Simulation summary

HSE06+SOC predicts that conduction electrons in Y2ZnO4 (C2/m, #12) has a Seebeck coefficient at 300 K (doping 1e+18 per cm³) of -416 μV/K, a Seebeck coefficient at 300 K (doping 1e+19 per cm³) of -225 μV/K and a Seebeck coefficient at 300 K (doping 1e+20 per cm³) of -75 μV/K.